Simulation summary

DFT-PBEsol gives monoclinic Cd2AgCu3Si2S4Te4 [C2] a mixing enthalpy with respect to Fmm2 Cu2CdSiS2Te2 and Fmm2 Ag2CdSiS2Te2 of 3.050 meV per atom.